Simulation summary

| Compound | Symmetry | System | Method | Remark | Result |
|---|---|---|---|---|---|
| diamond(111), with one H on each top C atom | - | C atom (in C2H5Zn; bonded to 3 H and C) of the adsorbed product of the step C-H* + ZnEt2 → C-ZnEt* + C2H6, coverage 1.14 per nm² | r2SCAN+rVV10 | the product may have lower forms | internuclear distance of the carbon-hydrogen bond 1.09 angstrom; bonded C–C distance 1.53 angstrom; height along the surface normal, measured from the adsorbate-free slab's topmost heavy atom 4.3 angstrom |
| elementary step *CH$_2$OH → *CHOH + *H on the Si/Ti-terminated (131) facet of TiSi$_2$ (C54 structure, a < b < c) | - | - | optB88-vdW//rev-vdW-DF2 | the same calculation in rev-vdW-DF2 missed its lab check | activation energy (E$_a$) relative to the adsorbed reactant state 0.98 eV |
| monoclinic hafnium oxide | P2$_1$/c | V$_{O}$–V$_{O}$, on the O site with 3 Hf neighbours at a mean 2.08 Å and the O site with 3 Hf neighbours at a mean 2.08 Å, net spin 1 μB at charge +3 and 0 μB at charge +2 | HISS | the pair isn't bound at some charges; such values missed their lab check | full width at half maximum of the emission band at 0 K for electron capture at charge +3 0.46 eV |
| Y$_2$O$_3$ (bixbyite), (111) surface, no adsorbates | - | ligand transfer O* + SO2Cl2 → O-SO2Cl* + Cl*, which hands Cl to a top Y atom (originally bonded to 5 O), 1.94 nm² cell | ωB97M-V//r2SCAN+rVV10 | not checked against measurements; the ligand ends on another atom | best-site reaction energy, ΔE$_r$, with the separated reactants as the zero of energy -4.71 eV |